Task: estimate the RPBE result for the (110) Au3RhZr2 surface (P4mm, tetragonal).
Answer: adsorption energy of O by RPBE -0.72 eV